Sc3In2N5 in Immm (+1.5% biaxial strain in the (100) plane) was studied in DFT (PBEsol), where its lowest optical phonon at the zone centre (negative if imaginary) equals 105.8 cm⁻¹.

Within HSE06 hybrid DFT, DyCsSe2 in R-3m is found to have a largest spin moment on one atom of 4.881 μB.